Computed values

CuF6Ti [#2] was studied in r2SCAN+U, where its maximum local moment m_max equals 0.80 μB, its volume magnetization μ0M equals 0.00 T and its magnetic energy difference ΔE = E_other − EFM (lowest-energy other order) equals -2 meV per magnetic atom.